Calculated properties

the gas-phase reaction Si(OiPr)4 → SiH(OiPr)3 + Me2CO
functional: CCSD(T)//PBE0-D3(BJ)
remark: not checked against measurements
heat of reaction at 298 K (ΔH, negative if exothermic): 179.4 kJ mol⁻¹

gas-phase reaction SiH3(NMe2) + HF → SiH3F + HNMe2
functional: ωB97M-V//PBE0-D3(BJ)
remark: not checked against measurements
heat of reaction at 298 K (ΔH, negative if exothermic): -76.4 kJ mol⁻¹
ΔG_rxn at 298 K and 1 bar: -79 kJ mol⁻¹
ΔG_rxn at 500 K and 1 bar: -81 kJ mol⁻¹
ΔG_rxn at 700 K and 1 bar: -82 kJ mol⁻¹

gas-phase reaction Ga(NHtBu)3 → Ga(NH2)(NHtBu)2 + Me2C=CH2
functional: r2SCAN-D4//PBE0-D3(BJ)
remark: not checked against measurements
heat of reaction at 298 K (ΔH, negative if exothermic): 60.2 kJ mol⁻¹

silyl-transfer reaction InF3 + SiH4 → In(SiH3)F2 + HF in the gas phase
functional: r2SCAN-D4//ωB97X-D3(BJ)
remark: not checked against measurements
heat of reaction ΔH at 298 K: -19.4 kJ mol⁻¹

the gas-phase reaction Al(CH3CH(CH3)O)(CH3)2 + SiH3NHSiH3 → Al(CH3CH(CH3)O)(N(SiH3)2)(CH3) + CH4, second reactant: a molecular model of an imide bridge; surface modeled: silicon nitride
functional: r2SCAN-D4//ωB97X-D3(BJ)
remark: not checked against measurements
heat of reaction ΔH at 298 K: -114.4 kJ mol⁻¹

the gas-phase reaction Ge(OEt)4 + H2S → Ge(OEt)3(SH) + EtOH
functional: ωB97M-V//PBE0-D3(BJ)
remark: not checked against measurements
heat of reaction at 298 K (ΔH, negative if exothermic): -0.5 kJ mol⁻¹
ΔG_rxn at 298 K and 1 bar: -12 kJ mol⁻¹
ΔG_rxn at 500 K and 1 bar: -21 kJ mol⁻¹
ΔG_rxn at 700 K and 1 bar: -31 kJ mol⁻¹

ligand redistribution Rh(CH2CHCH2)3(g) + BCl3(g) → Rh(CH2CHCH2)2Cl(g) + BCl2CH2CHCH2(g)
functional: PW6B95-D3(BJ)//ωB97X-D3(BJ)
remark: not checked against measurements
heat of reaction ΔH at 298 K: 17.1 kJ mol⁻¹

gas-phase reaction RhF4 → RhF3 + F
functional: PBE0-D3(BJ)
remark: not checked against measurements
ΔH_rxn at 298 K: 269.7 kJ mol⁻¹
Δ_rS(298 K, 1 bar): 146 J/(mol K)

ligand redistribution TiF4(g) + Al(C2H5)3(g) → Ti(C2H5)F3(g) + Al(C2H5)2F(g)
functional: r2SCAN-D4//ωB97X-D3(BJ)
remark: not checked against measurements
heat of reaction ΔH at 298 K: -17.2 kJ mol⁻¹

abstraction reaction RhCl(CO)2 + SiH3 → Rh(CO)2 + SiH3Cl in the gas phase
functional: PBE0-D3(BJ)//ωB97X-D3(BJ)
remark: the same calculation in ωB97M-V missed its lab check on transition metals' reaction enthalpies
heat of reaction ΔH at 298 K: -83.9 kJ mol⁻¹

ligand redistribution TaF5(g) + SiH2Cl2(g) → TaHF4(g) + SiHCl2F(g)
functional: CCSD(T)//ωB97X-D3(BJ)
remark: not checked against measurements
heat of reaction ΔH at 298 K: 26.5 kJ mol⁻¹

the gas-phase reaction AlH3(NMe3) → AlH(NMe3) + H2
functional: CCSD(T)//PBE0-D3(BJ)
remark: not checked against measurements
heat of reaction at 298 K (ΔH, negative if exothermic): 185.8 kJ mol⁻¹